{"compound": "amorphous phase of In-Ga-Zn-O with 2:1:1 cation stoichiometry", "system": "O atom (neighbours Zn at 2.06 Å (which has 4 O), In at 2.16 Å (5 O), In at 2.20 Å (6 O), In at 2.22 Å (6 O)), defect-free, quenched sample 7, 1 eV broadening, energy scale calibrated to ZnO's measured peak", "method": "LAK with a full core hole on r2SCAN geometries", "remark": "not checked against measurements; a learned potential made the glass", "peak cross-section of the O K-edge absorption (1st of 3 peaks) [Mb]": 0.87, "peak cross-section of the O K-edge absorption (2nd of 3 peaks) [Mb]": 0.91, "peak cross-section of the O K-edge absorption (3rd of 3 peaks) [Mb]": 0.62}
{"compound": "ScAl", "space_group": "Pm-3m", "system": "free-standing 1.91 nm thick (110) film, 8 atomic layers", "method": "RPBE on rescaled r2SCAN geometries", "remark": "this method missed its lab check on elements' work functions", "work function [eV]": 3.47}
{"compound": "Al2O3 (amorphous, 7.2 surface F per nm²)", "system": "C atom (bonded to 3 F and C; one of 2 alike) of intact adsorbed hexafluoroacetylacetone (enol), coverage 0.90 per nm²", "method": "r2SCAN+rVV10", "remark": "one small patch, and a learned potential made the glass; the surface is metastable, as it has a lower form", "shortest bond length C-F [Å]": 1.33, "longest bond length C-F [Å]": 1.34, "bond length C-C [Å]": 1.54, "height above the adsorbate-free surface's top heavy atom [Å]": 2.0}
{"compound": "NO adlayer on Al-terminated NiAl(100)", "system": "1.0 nm² cell", "method": "RPBE//rev-vdW-DF2", "remark": "not checked against measurements; the surface itself rearranges; a forced packing, past saturation", "mean adsorption energy per adsorbate (negative if bound) (14.1 per nm²) [eV]": -1.35}
{"compound": "gas-phase abstraction Ru(MeCp)2 + CH3 → Ru(cyclo[C(CH2)CHCHCHCH])(MeCp) + CH4", "method": "transition-state theory with Eckart tunneling on PBE0-D3(BJ)//ωB97X-D3(BJ)", "remark": "not checked against measurements", "log10 of the rate constant in cm³ molecule⁻¹ s⁻¹ (100 °C, high-pressure limit)": -15.7, "log10 of the rate constant in cm³ molecule⁻¹ s⁻¹ (200 °C, high-pressure limit)": -15.2, "log10 of the rate constant in cm³ molecule⁻¹ s⁻¹ (300 °C, high-pressure limit)": -14.8, "log10 of the rate constant in cm³ molecule⁻¹ s⁻¹ (400 °C, high-pressure limit)": -14.5}
{"compound": "Si dangling bond with two Si and one O back bonds near the Si(001)/HfSiO4 interface", "system": "0.6 Å into the Si from interface 2, the lower (001) face of Si against HfSiO4, total charge 0, reaction: Si• + H2 → Si-H + H", "method": "RPBE", "remark": "one path at one site in one model; the same calculation in HSE06 missed its lab check", "reaction energy from separated reactants to separated products [eV]": 1.34}
{"compound": "wurtzite GaN", "space_group": "P63mc", "system": "interstitial W, charge +1, spin 1/2, about Cs symmetry, nucleus: Ga with 4 N at 1.89 to 1.98 Å and 1 W at 2.57 Å, 2.57 Å from the atom with the most spin", "method": "HSE06", "quadrupole coupling eQVzz/h of ⁶⁹Ga [MHz]": -27.4, "field-gradient asymmetry η": 0.82, "net spin on the atom (in its Voronoi cell) [electrons]": 0.010, "net s spin on the atom (in its PAW sphere) [electrons]": -0.002, "net p spin on the atom (in its PAW sphere) [electrons]": -0.001, "net d spin on the atom (in its PAW sphere) [electrons]": 0.004}
{"compound": "initially bare Rh(111), after adsorbing 5.4 F per nm²", "system": "reaction F(g) → F(surface), 0.75 nm² cell", "method": "rev-vdW-DF2//r2SCAN+rVV10", "remark": "r2SCAN+rVV10 missed its lab check; r2SCAN+rVV10's magnetism here may be an artefact", "mean reaction energy (from zero up to this coverage) [eV]": -3.71}